Simulation summary

formula; system; functional; remark; result
gaseous ScCl2(NCO); name: dichloro(isocyanato)scandium; PBE0-D3(BJ)//ωB97X-D3(BJ); not checked against measurements; "VIE 10.75 eV; adiabatic ionization potential 10.53 eV; EA (vertical) 1.61 eV; EA_ad 1.87 eV; vertical electron detachment energy of the anion 2.23 eV"
gaseous AsH(vinyl); name: hydrido(vinyl)arsenic; ωB97M-V//ωB97X-D3(BJ); not checked against measurements; "VIE 8.13 eV; adiabatic ionization potential 8.08 eV; EA (vertical) 1.13 eV; EA_ad 1.22 eV; vertical electron detachment energy of the anion 1.23 eV"
gaseous SnMe3; name: trimethyltin; B2GP-PLYP-D3(BJ)//ωB97X-D3(BJ); not checked against measurements; "VIE 7.17 eV; adiabatic ionization potential 6.29 eV; EA (vertical) 0.90 eV; EA_ad 1.56 eV; vertical electron detachment energy of the anion 1.96 eV"
gaseous B(allyl)Me2; name: (allyl)dimethylborane; B2GP-PLYP-D3(BJ)//ωB97X-D3(BJ); not checked against measurements; "VIE 9.23 eV; adiabatic ionization potential 8.60 eV"